First-principles data

| formula | system | theory | remark | result |
|---|---|---|---|---|
| gas-phase reaction Ru(acac)2 + H2O → Ru(OH)(acac) + Hacac | acac: acetylacetonato | ωB97M-V//PBE0-D3(BJ) | not checked against measurements; a ground state's spin is unsure; a structure keeps a stray imaginary mode | reaction enthalpy at 298 K 157.6 kJ/mol; reaction Gibbs free energy at 298 K and 1 bar 135 kJ/mol; reaction Gibbs free energy at 500 K and 1 bar 118 kJ/mol; reaction Gibbs free energy at 700 K and 1 bar 102 kJ/mol |
| polar orthorhombic (Pca21) ZrO2 with Gd on 18.8% of the cation sites and compensating vacancies on 4.69% of the O sites | stress-free, one quasi-random Zr26Gd6O61 cell, single domain, axis 1 the long one and 3 along the polarization as counted from fluorite | r2SCAN | not checked against measurements; the polar phase is strongly distorted; a more distorted form of the stress-free polar phase is lower; linear only in small strains | stiffness tensor element c<sub>11</sub> 294 GPa; stiffness tensor element c<sub>22</sub> 362 GPa; stiffness tensor element c<sub>33</sub> 358 GPa; stiffness tensor element c<sub>23</sub> 127 GPa; stiffness tensor element c<sub>13</sub> 93 GPa; stiffness tensor element c<sub>12</sub> 122 GPa |